{"compound": "bare (110) face of GaAs", "system": "C atom (in C2H6Al; bonded to 3 H and Al; C-Al 1.95 Å) of the adsorbed product of the step AlMe3 → AlMe2* + Me*, surface coverage 0.74 nm⁻²", "method": "r2SCAN ΔSCF on r2SCAN+rVV10 geometries", "remark": "not checked against measurements; the product may have lower forms", "shift in C 1s binding energy from that of C bonded to 3 H and Al in gaseous trimethylaluminum (TMA) [eV]": -1.14, "ΔBE_initial(C 1s) vs. C bonded to 3 H and Al in AlMe3(g) [eV]": 0.51, "final-state relaxation contribution to the C 1s BE shift with respect to the C atom bonded to 3 H and Al in the gas-phase trimethylaluminium molecule [eV]": -1.65}
{"compound": "one H atom on free-standing monolayer h-BN with a Stone–Wales defect", "system": "the relaxed defect's two sides differ, and one is called the upper, at its deepest site", "method": "RPBE-D3(0) on r2SCAN+rVV10 geometries", "remark": "bonds of the sheet break open; new bonds form within the sheet; the atom heals the defect", "net spin moment [μB]": 1}
{"compound": "I-substituted H:Si(100)-(2×1) (1.7 I/nm² replacing H, originally one H per dimer atom)", "system": "recoil ejection of SiI from the surface, whole SiI group kicked along the outward surface normal, 3 Si–Si bonds to the surface, group's Si atom 2.28 Å below the topmost atom, 1.18 nm² cell, 0 K", "method": "r2SCAN molecular dynamics", "remark": "not checked against measurements", "estimated residual outward kinetic energy of Si after escape, for a recoil energy of 31.24 eV [eV]": 0.31}
{"compound": "In on Al's site near the interface of amorphous Al2O3 on amorphous In3GaZn2O8", "system": "2.3 Å into the amorphous Al2O3 from interface 1, at a site bonded to 4 O, Fermi level at the VBM of amorphous In3GaZn2O8, against tetragonal In and fcc Al", "method": "hybrid DFT (HSE06)", "remark": "one site in one model; a hybrid's energy for a metal is a doubtful reference; not checked against measurements", "defect formation energy in charge state 0 [eV]": 4.52}
{"compound": "(100)-oriented Si0.5Ge0.5 in the 2×1 dimer reconstruction with one chemisorbed H at every dimer atom", "system": "Cl atom (in Cl3Zr; bonded to Zr; one of 3 alike) of the adsorbed product of the step Si-H* + ZrCl4 → Si-ZrCl3* + HCl, surface coverage 0.82 nm⁻²", "method": "r2SCAN ΔSCF on r2SCAN+rVV10 geometries", "remark": "its lab check passed, but had no case like this; one random arrangement of the alloy; the product may have lower forms", "Cl 2p3/2 BE (vs. E_vac of the adsorbate-free surface, one-point calibration to experiment) [eV]": 203.97}
{"compound": "aqueous conversion of [Cu(NH3)4(H2O)]³⁺ (square pyramidal, singlet) to [Cu(NH3)4(H2O)2]³⁺ (octahedral, singlet)", "system": "balanced with H2O(l)", "method": "ωB97M-V/SMD//B3LYP-D4 with 12 explicit outer waters and a learned potential's vibrations", "remark": "not checked against measurements; unsure by about 10 kJ/mol", "standard Gibbs energy difference (products − reactants) at 25 °C [kJ/mol]": 4.0}
{"compound": "monoclinic O2Zr", "system": "Cl substituting for O next to Si substituting for Zr, lowest formation energy configuration for each q", "method": "DFT (r2SCAN)", "remark": "not checked against measurements", "V_rel (q = -1, EF = VBM) [Å^3]": 6.4, "trace of the relaxation volume tensor for q = -1, EF at the CBM [Å^3]": 6.3, "dE_f/dε_∥ ((001) biaxial strain, tension positive, charge state -1, EF = E_VBM) [meV/%]": -81, "formation energy change per unit tensile strain under [100] uniaxial stress, q = -1, EF at the valence band maximum [meV/%]": -39}
{"compound": "gas-phase abstraction reaction of Cl atoms with SiH(CH3)3 to give SiH(CH2)(CH3)2 and HCl", "method": "transition-state theory with Eckart tunneling on ωB97M-V//ωB97X-D3(BJ)", "log₁₀ reaction probability per collision (100 °C, high-pressure limit)": -1.0, "log₁₀ reaction probability per collision (200 °C, high-pressure limit)": -1.2, "log₁₀ reaction probability per collision (300 °C, high-pressure limit)": -1.4, "log₁₀ reaction probability per collision (400 °C, high-pressure limit)": -1.5}
{"compound": "Ru(chd)(CO)3 adsorbed on Ru(10-15) precovered with 5.9 NH per nm²", "system": "1.69 nm² cell, chd: 1,3-cyclohexadiene", "method": "r2SCAN+rVV10//rev-vdW-DF2", "remark": "the same calculation in rev-vdW-DF2 missed its lab check on clean surfaces; the layer rearranges into a higher form than its reference, and a lower one may exist; an adsorbed state may be short-lived; the search may have missed a lower arrangement of the layer", "E_ads (negative if bound) [eV]": -3.20}
{"compound": "abstraction reaction WOF4 + GeH3 → WOF3 + GeH3F in the gas phase", "method": "ωB97X-D3(BJ)", "entropy of activation at 298 K with respect to the free reactants (doublet channel, 1 bar standard state) [J/(mol K)]": -128.3, "ZPE(TS) − ΣZPE(isolated reactants) for the doublet path [kJ/mol]": 1.5}
{"compound": "BN", "space_group": "F-43m", "system": "C on N's site next to C on N's site, charge -1, spin 1/2, about C2v symmetry, nucleus: B with 3 N at 1.56 to 1.59 Å and 1 C at 1.61 Å, 1.61 Å from the atom with the most spin, mean of 2 alike", "method": "r2SCAN on HSE06 geometries", "remark": "in a test radical the isotropic part was over 25% off the all-electron value", "isotropic ¹¹B hyperfine coupling constant [MHz]": 39.4, "dipolar hyperfine coupling T of ¹¹B (A∥ = a_iso + 2T) [MHz]": 8.15}
{"compound": "bulk crystalline LaCl3", "space_group": "P63/m", "system": "etch reaction LaCl3(s) + 2 HBr(g) → LaClBr2(g) + 2 HCl(g)", "method": "ωB97M-V//r2SCAN+rVV10", "remark": "only r2SCAN+rVV10 has a lab check's verdict", "overall reaction energy per atom removed [eV]": 3.69}